Calculated properties

With DD-PBE0 on HSE06 geometries, we obtain for a Be dopant on a C site (Be_C) in 4H-carborundum [P63mc] (4H polytype, charge +3, spin 1/2, on the quasi-cubic site of C, about C1 symmetry, nucleus: C with 1 Be at 1.83 Å and 4 Si at 1.89 to 1.95 Å, 4.94 Å from the atom with the most spin) a carbon-13 contact hyperfine coupling of 34.2 MHz, an anisotropic ¹³C HFC A_aniso (A∥ = A_iso + 2A_aniso) of 6.47 MHz and a Voronoi spin population of the atom of 0.067 electrons.
Calculations on a substitutional Ru dopant (Ru_C) in diamond (carbon) (charge +1, spin 1/2, about D2d symmetry, nucleus: C with 4 C at 1.52 to 1.56 Å, 2.57 Å from the atom with the most spin, mean of 4 alike) with r²SCAN on HSE06 geometries (remark: not a gapped ground state in this method; in a test radical the isotropic part was over 25% off the all-electron value) yield a carbon-13 contact hyperfine coupling of 19.9 MHz and an anisotropic ¹³C HFC A_aniso (A∥ = A_iso + 2A_aniso) of 2.51 MHz.